We ran binary-encounter-Bethe (BEB) theory on G0W0 levels//ωB97X-D3(BJ) on gaseous InMe2(AsH3) (name: (arsine)dimethylindium) (remark: not checked against measurements) and found that its total electron-impact ionization cross section at 50 eV is 17.1 Å², its total electron-impact ionization cross section at 70 eV is 17.5 Å², its total electron-impact ionization cross section at 100 eV is 16.6 Å², its total electron-impact ionization cross section at 200 eV is 12.8 Å², its total electron-impact ionization cross section at 500 eV is 7.46 Å² and its total electron-impact ionization cross section at 1000 eV is 4.53 Å².
When B migration by the interstitial mechanism in Ti2CN [I41/amd] is calculated with DFT-r2SCAN (remark: not checked against measurements), the classical energy barrier to three-dimensional migration (no ZPE) is 1.19 eV and the 3D migration energy barrier Em with zero-point correction is 1.18 eV.
When Al on Si's site next to Si on N's site in beta-Si3N4 [P63/m] (charge +1, spin 1/2, on the N site with 3 Si at a mean 1.73 Å, about C1 symmetry, nucleus: Si with 3 N at 1.71 to 1.73 Å and 1 Si at 2.21 Å, 2.21 Å from the atom with the most spin) is calculated with r²SCAN on HSE06 geometries (remark: this charge is never the stable one), the Voronoi spin population of the atom is 0.028 electrons.
When an isolated Os adatom on Rh(100) is calculated with r²SCAN+rVV10 (remark: this method missed its lab check on metal adatoms; the program warned about an electronic state), the ΔE_ads from the free atom (negative = exothermic) is -6.571 eV.
When a free-standing (111) film of 5 cation layers cut from rhombohedral (R3) HfO2 (indexed on a 5.1 × 5.1 × 5.1 Å cell, with 2 × (O replaced by 2 F) on each face per 44 Å² cell, faces named by its polarization as cut) is calculated with r²SCAN on r²SCAN+rVV10 geometries (remark: not checked against measurements; the film left that phase as it relaxed, and what it became depends on the search), the slab excess energy over the bulk crystal and isolated HF and H2O at 0 K, divided by the combined area of both faces is -0.647 J m-2, the E_form referenced to monoclinic P21/c bulk and free molecular HF and H2O at 0 K is 25.7 meV per cation and the vacuum level (VL) offset of the +P face with respect to the −P face is 0.00 eV.
We ran r²SCAN+rVV10 on the etch step (*AsH)(*F)GaF2 → the surface without it + GaF3(g) (GaF3 leaving; once the site has reacted with 3 HF) on bare GaAs(110) (1.35 nm² cell) (remark: it's only for a move to another site; the saddle may be that of another motion; charges from the smooth valence density) and found that its Bader charge of the reacting As atom at the transition state is -0.16 e and its Bader charge of the reacting F atom at the transition state is -0.76 e.
We ran r²SCAN on r²SCAN+rVV10 geometries on the adsorbed product of the step O-Co(C5H5)* + H2S → O-Co(SH)* + CpH (earlier: CoCp2 binds at O-H and loses Cp as CpH) on α-cristobalite SiO2(101) surface with 4.9 single silanol groups per nm² (adsorbate coverage of 0.61 per nm²) (remark: the product may have lower forms) and found that its ΔE_vac relative to the adsorbate-free surface is 0.03 eV.
We ran RPBE on Pd diffusion in bulk Ru (remark: the same calculation in r2SCAN missed its lab check) and found that its relative energy of substitutional Pd, referenced to the most stable Pd state there is 0.00 eV and its substitutional palladium–ruthenium vacancy pair energy relative to the most stable palladium state there is 2.44 eV.
When the reaction SiH3CH3* → SiH2CH3* + H* on Si-terminated tetragonal WSi2(112) precovered with 12.9 O per nm² (1.24 nm² cell) is calculated with RPBE//rev-vdW-DF2 (remark: the surface itself rearranges; may include a further rebuilding of the surface; it binds differently on the clean surface), the ETS(covered) − ETS(clean), both relative to the gas phase is 0.85 eV.
We ran HSE06//r²SCAN+rVV10 on an individual Fe adatom on the (2×1) reconstruction of Si(100) with all dimer atoms singly H-terminated (remark: the same calculation in r2SCAN+rVV10 missed its lab check on barriers; the adatom is metastable, as it's lower once it enters or rearranges the surface; it may sink or react before it hops; it lies within the top layers, so is no ordinary adatom; assumes that the spin changes freely along the path) and found that its ΔE_hop, second easiest direction is 1.153 eV.
When 2H-stacked MoSe2 (P63/mmc) in which phosphorus substitutes for 1% of the selenium atoms (impurity density 3.2×10²⁰ cm⁻³) (layered bulk, periodic dopants (q = 0), undoped r2SCAN+rVV10 cell, w/o SOC) is calculated with r²SCAN on r²SCAN+rVV10 geometries (remark: not checked against measurements), the doping-induced valence band edge shift (aligned at the host cores) is 0.062 eV, the VBM spectral weight is 91 %, the percentage contribution of phosphorus to the valence band maximum (VBM) is 3.4 %, the energy shift of the bottom of the conduction band on doping, with the cores of the host atoms lined up is 0.015 eV, the Bloch character retained by the conduction band edge is 99 % and the P contribution to the conduction band minimum is 0.1 %.
We ran RPBE//r²SCAN+rVV10 on the reaction 1/2 N2(g) → N(surface) on initially bare Mo(211), after adsorbing 8.3 N per nm² (0.97 nm² cell) (remark: r2SCAN+rVV10 missed its lab check; a rebuilt layer, which a real surface needn't reach; r2SCAN+rVV10's magnetism here may be an artefact) and found that its average ΔE of reaction over the coverage range from zero to the present coverage is -1.15 eV and its mean ΔE_rxn from 6.2 nm⁻² up to this coverage is -1.23 eV.